First-principles data

When a defect pair of substitutional Au and substitutional B (AuSi–BSi) in diamond cubic Si (charge +1, spin 1/2, about C3v symmetry, nucleus: Si with 4 Si at 2.35 to 2.39 Å, 3.61 Å from the atom with the most spin, mean of 3 alike) is calculated with HSE06 (remark: sensitive to the k-mesh; the isotropic part lacks core polarization), the principal ²⁹Si hyperfine value (smallest in size) is -23.8 MHz, the principal ²⁹Si hyperfine value (middle in size) is -24.4 MHz and the principal ²⁹Si hyperfine value (largest in size) is -43.9 MHz.